Computed values

GeO2 (Ama2) by PBEsol → harmonic average of the effective mass of holes over crystal directions 4.439 m_e, median ħω of optical transitions 9.831 eV
C$_6$HBr$_2$N$_3$O$_6$ (C2) by PBE0 → calculated direct band gap 4.461 eV
C$_2$As$_2$F$_{12}$N$_2$Te$_4$ (P2$_1$/c), at 1 GPa by HSE06+D3 (remark: doubtful) → harmonic average of the effective mass of holes over crystal directions 4.164 m_e
Cd$_5$Mg$_3$S$_7$Te (Cm) by WC → harmonic average of the effective mass of holes over crystal directions 0.468 m_e
Ca$_5$Ga$_4$Pb (P4/mmm) by r2SCAN → mass density 4.492 g/cm3, mean NN distance 3.168 Å, lattice parameter a 3.675 Å, length of lattice vector c 18.79 Å, mean distance between the lead site and the 14 closest atoms 3.574 Å
Na$_2$SrSe$_2$ (P$\bar{3}$m1), (11$\bar{2}$0)-plane biaxial strain: +2%, cell clamped out of plane by GLLB-SC → electron effective mass m* 0.28 m_e
La2S2Te (R3m) by rev-vdW-DF2 → E$_f$ -1.92 eV per atom
CsSrCO$_3$F (P$\bar{6}$m2), (11$\bar{2}$0)-plane biaxial strain: -3%, cell clamped out of plane by TASK (remark: doubtful) → harmonic average of the effective mass of holes over crystal directions 2.255 m_e
W2MoSi2 (P4/mbm) by HSE06 → modulus of rigidity (Hill average) 104.7 GPa, Young's modulus (Voigt–Reuss–Hill average) 278.0 GPa, elastic constant C$_{11}$ 362.6 GPa, elastic constant C$_{12}$ 240.3 GPa, elastic constant C$_{13}$ 213.4 GPa, elastic constant C$_{33}$ 357.9 GPa
CClN (R3m) by r²SCAN+D3(BJ) → electron effective mass m* 1.04 m_e
In$_8$C$_4$S$_2$TeSe (Imm2) by HISS → DOS near E$_F$ (about ±0.4 eV) 0.123 states/eV per atom
Hf$_6$CoSe$_2$ (P$\bar{6}$2m) by LDA → calculated E$_{gap}$ 0.00 eV
Fe$_4$InGaN$_2$ (P$\bar{6}$m2) by LDA (remark: doubtful) → E$_f$ -0.30 eV per atom
TiW$_2$CrN$_4$ (P3m1), -2.4% (0001) biaxial strain by CHGNet 0.3.0 (machine-learned potential) → volume per atom 9.4 Å3/atom
BaPd$_2$S$_4$ (P2$_1$/m), -0.8% (001) biaxial strain by r2SCAN → E$_{strain}$ 0.790 meV atom⁻¹, mean biaxial stress (tension positive) -0.644 GPa
Ti$_8$Fe$_6$IrPt (I4/mmm), -2% (110) biaxial strain by HSE12s → calculated E$_{gap}$ 0.00 eV